Calculated properties

crystal, symmetry, theory, result
Sc3HfTi2N6, #12, r2SCAN, unscreened plasma energy of free electrons 5.56 eV; least unscreened plasma energy over polarisations 5.50 eV; lowest plasmon 2.07 eV; width of clear window above plasmon 0.00 eV; plasmonic quality −ε1/ε2 at 633 nm 0.71; sunlight absorbed by an opaque piece 43 %
CrRh4Pt4, #139, r2SCAN, unscreened plasma energy of free electrons 6.19 eV; least unscreened plasma energy over polarisations 6.02 eV; plasmonic quality −ε1/ε2 at 633 nm 0.66; sunlight absorbed by an opaque piece 23 %; daylight through a 10 nm film 13 %; width of hyperbolic range 0.00 eV
hexagonal MnNiGe, #194, r2SCAN, unscreened plasma energy of free electrons 3.40 eV; lowest plasmon 17.76 eV; sunlight absorbed by an opaque piece 46 %; daylight through a 10 nm film 21 %; mean interband ε2 from 800 to 2500 nm 28
IrCu4Zn, #65, r2SCAN, unscreened plasma energy of free electrons 5.31 eV; least unscreened plasma energy over polarisations 4.99 eV; plasmonic quality −ε1/ε2 at 633 nm 0.18; sunlight absorbed by an opaque piece 36 %; daylight through a 10 nm film 20 %; width of hyperbolic range 0.00 eV